Within DD-r²SCANH, Al2CS [I-42d] is found to have an excess of the least direct gap over the band gap by DD-r2SCANH of 0.00 eV.